DFT results

With r²SCAN, we obtain for a neutral Al-site vacancy (V_Al) in Al2CuIr (Fm-3m, #225) (32-atom supercell, referenced to the pure elements) (remark: doubtful) an energy of formation of 1.78 eV.
With r²SCAN, we obtain for C substituting for N in Ga4NP2As (Cm) (1 in 4) an a-axis lattice constant of 12.37 Å, a lattice constant b of 3.671 Å, a lattice constant c of 6.540 Å, a ⟨d⟩ from the doped site to its 4 NNs of 2.024 Å and a lattice volume change on a per-atom basis of 0.164 %.